Simulation summary

crystal & system & theory & machine-learning force field (MLFF) adsorption energy ΔE_ads of H at a geometry relaxed only with the MLFF [eV] \\
\hline
eta carbide (Fe2C) & (011) facet, slab: large & learned potential, on a structure that it relaxed and DFT didn't & -0.06 \\